Calculations on the (100) surface of TaVN₂ [Imm2, orthorhombic] (slab thickness = 4.3 Å) with DFT-r2SCAN (remark: doubtful: it includes the strain energy of another functional's geometry) yield a surface energy of 3.47 J/m².

With DFT-PBE, we obtain for a neutral Au-on-S antisite in Au2S [Pn-3m] (24-atom cell, Au-rich) (remark: doubtful) a formation energy of 4.05 eV.